With LDA, we obtain for rutile TiO2 ((001) film at +0.5% biaxial strain, space group P42/mnm, the ideal rutile cell's axes a ≤ b) (remark: the same calculation in r2SCAN+rVV10 missed its lab check; r2SCAN+rVV10 missed a lab check of how strain shifts anatase's soft mode; undoped rutile TiO2 comes out much too soft) a soft-mode frequency ωs in the a direction of 119 cm^-1, a soft-mode wavenumber along b of 119 cm^-1, a soft-mode wavenumber along c of 112 cm^-1, a soft-mode fraction of the ionic dielectric constant along a of 0.98, a fraction of the b-axis ionic permittivity due to the soft mode of 0.98 and a soft-mode share of the c-axis lattice permittivity of 1.

Calculations on Ruddlesden-Popper Sr5Ti4O13 ((001) film clamped to the lattice of SrVO3, space group Ccce, the ideal Ruddlesden-Popper cell's axes a ≤ b) with GGA-PBEsol (remark: the same calculation in r2SCAN+rVV10 missed its lab check; r2SCAN+rVV10 missed a lab check of how strain shifts anatase's soft mode) yield a soft-mode frequency ωs in the a direction of 124 cm^-1, a soft-mode wavenumber along b of 124 cm^-1, a soft-mode wavenumber along c of 175 cm^-1, a soft-mode fraction of the ionic dielectric constant along a of 0.28, a fraction of the b-axis ionic permittivity due to the soft mode of 0.28 and a soft-mode share of the c-axis lattice permittivity of 0.73.

Calculations on a (111)-stacked superlattice of SrO and BaO, both in the sodium chloride structure (1 and 1 cation planes in turn, stress-free, space group R-3m, pseudocubic axes a ≤ b ≤ c) with r2SCAN+rVV10 (remark: this method missed its lab check) yield a soft-mode frequency ωs in the a direction of 163 cm^-1, a soft-mode wavenumber along b of 163 cm^-1, a soft-mode wavenumber along c of 163 cm^-1, a soft-mode fraction of the ionic dielectric constant along a of 0.29, a fraction of the b-axis ionic permittivity due to the soft mode of 0.29 and a soft-mode share of the c-axis lattice permittivity of 0.29.

With GGA-PBEsol, we obtain for a rutile cell of 8 TiO₂ formula units with 2 Ti replaced with B and 1 O atom removed (lowest arrangement found, stress-free, space group P1, the ideal rutile cell's axes a ≤ b) (remark: the same calculation in r2SCAN+rVV10 missed its lab check; the rutile cell is probably only metastable; the cell is polar, so this may be a frozen ferroelectric's response; undoped rutile TiO2 comes out much too soft) a soft-mode frequency ωs in the a direction of 132 cm^-1, a soft-mode wavenumber along b of 134 cm^-1, a soft-mode wavenumber along c of 166 cm^-1, a soft-mode fraction of the ionic dielectric constant along a of 0.14, a fraction of the b-axis ionic permittivity due to the soft mode of 0.12 and a soft-mode share of the c-axis lattice permittivity of 0.10.

Calculations on Zr-doped SrTiO₃ perovskite (1 Zr replacing Ti per 4 f.u.) ((001) film at -3% biaxial strain, space group P4, pseudocubic axes a ≤ b) with LDA (remark: the same calculation in r2SCAN+rVV10 missed its lab check; for one orientation of the dopants; the cell is polar, so this may be a frozen ferroelectric's response; r2SCAN+rVV10 missed a lab check of how strain shifts anatase's soft mode; omits the quantum motion that keeps real SrTiO3 non-polar) yield a soft-mode frequency ωs in the a direction of 146 cm^-1, a soft-mode wavenumber along b of 146 cm^-1, a soft-mode wavenumber along c of 161 cm^-1, a soft-mode fraction of the ionic dielectric constant along a of 0.20, a fraction of the b-axis ionic permittivity due to the soft mode of 0.20 and a soft-mode share of the c-axis lattice permittivity of 0.25.

With r2SCAN+rVV10, we obtain for the perovskite modification of BaSnO₃ ((001) film at +3% biaxial strain, space group Fmmm, pseudocubic axes a ≤ b) (remark: this method missed its lab check; its symmetry isn't settled; r2SCAN+rVV10 missed a lab check of how strain shifts anatase's soft mode) a soft-mode frequency ωs in the a direction of 119 cm^-1, a soft-mode wavenumber along b of 119 cm^-1, a soft-mode wavenumber along c of 122 cm^-1, a soft-mode fraction of the ionic dielectric constant along a of 0.39, a fraction of the b-axis ionic permittivity due to the soft mode of 0.39 and a soft-mode share of the c-axis lattice permittivity of 0.44.

With GGA-PBEsol, we obtain for Ruddlesden-Popper Sr2TiO4 with 4 Ca for Sr in 4 formula units (lowest arrangement found, stress-free, space group P-421m, the ideal Ruddlesden-Popper cell's axes a ≤ b) (remark: the same calculation in r2SCAN+rVV10 missed its lab check) a soft-mode frequency ωs in the a direction of 147 cm^-1, a soft-mode wavenumber along b of 147 cm^-1, a soft-mode wavenumber along c of 181 cm^-1, a soft-mode fraction of the ionic dielectric constant along a of 0.64, a fraction of the b-axis ionic permittivity due to the soft mode of 0.64 and a soft-mode share of the c-axis lattice permittivity of 0.11.

With GGA-PBEsol, we obtain for TiO₂:Ge (rutile, 1 Ge_Ti in 8 f.u.) ((001) film at +2% biaxial strain, space group P1, the ideal rutile cell's axes a ≤ b) (remark: the same calculation in r2SCAN+rVV10 missed its lab check; functionals disagree on whether it's polar; the cell is polar, so this may be a frozen ferroelectric's response; r2SCAN+rVV10 missed a lab check of how strain shifts anatase's soft mode; undoped rutile TiO2 comes out much too soft) a soft-mode frequency ωs in the a direction of 26 cm^-1, a soft-mode wavenumber along b of 26 cm^-1, a soft-mode wavenumber along c of 90 cm^-1, a soft-mode fraction of the ionic dielectric constant along a of 0.70, a fraction of the b-axis ionic permittivity due to the soft mode of 0.74 and a soft-mode share of the c-axis lattice permittivity of 0.57.

With GGA-PBEsol, we obtain for the perovskite modification of KTaO₃ ((001) film at +2% biaxial strain, space group Amm2, pseudocubic axes a ≤ b) (remark: the same calculation in r2SCAN+rVV10 missed its lab check; the cell is polar, so this may be a frozen ferroelectric's response; r2SCAN+rVV10 missed a lab check of how strain shifts anatase's soft mode; the soft mode is very sensitive to the pseudopotentials) a soft-mode frequency ωs in the a direction of 191 cm^-1, a soft-mode wavenumber along b of 191 cm^-1, a soft-mode wavenumber along c of 159 cm^-1, a soft-mode fraction of the ionic dielectric constant along a of 0.52, a fraction of the b-axis ionic permittivity due to the soft mode of 0.52 and a soft-mode share of the c-axis lattice permittivity of 0.14.

With GGA-PBEsol, we obtain for rutile-phase TiO₂ containing 1 Al and 1 Ta in place of Ti atoms per 8 formula units (lowest arrangement found, stress-free, space group Cm, the ideal rutile cell's axes a ≤ b) (remark: the same calculation in r2SCAN+rVV10 missed its lab check; the cell is polar, so this may be a frozen ferroelectric's response; undoped rutile TiO2 comes out much too soft) a soft-mode frequency ωs in the a direction of 52 cm^-1, a soft-mode wavenumber along b of 52 cm^-1, a soft-mode wavenumber along c of 111 cm^-1, a soft-mode fraction of the ionic dielectric constant along a of 0.10, a fraction of the b-axis ionic permittivity due to the soft mode of 0.10 and a soft-mode share of the c-axis lattice permittivity of 0.17.

Calculations on perovskite SrTiO₃ with 1 Ga_Ti and 1 Ta_Ti substitutions in 8 formula units (lowest arrangement found, stress-free, space group R3, pseudocubic axes a ≤ b ≤ c) with GGA-PBEsol (remark: the same calculation in r2SCAN+rVV10 missed its lab check; functionals disagree on whether it's polar; the cell is polar, so this may be a frozen ferroelectric's response; omits the quantum motion that keeps real SrTiO3 non-polar) yield a soft-mode frequency ωs in the a direction of 55 cm^-1, a soft-mode wavenumber along b of 55 cm^-1, a soft-mode wavenumber along c of 55 cm^-1, a soft-mode fraction of the ionic dielectric constant along a of 0.11, a fraction of the b-axis ionic permittivity due to the soft mode of 0.11 and a soft-mode share of the c-axis lattice permittivity of 0.11.

Calculations on TiO₂:Zr (rutile, 4 Zr_Ti in 8 f.u.) (one quasi-random cell, stress-free, space group Cm, the ideal rutile cell's axes a ≤ b) with LDA (remark: the same calculation in r2SCAN+rVV10 missed its lab check; the cell is polar, so this may be a frozen ferroelectric's response; undoped rutile TiO2 comes out much too soft) yield a soft-mode frequency ωs in the a direction of 47 cm^-1, a soft-mode wavenumber along b of 47 cm^-1, a soft-mode wavenumber along c of 80 cm^-1, a soft-mode fraction of the ionic dielectric constant along a of 0.54, a fraction of the b-axis ionic permittivity due to the soft mode of 0.54 and a soft-mode share of the c-axis lattice permittivity of 0.37.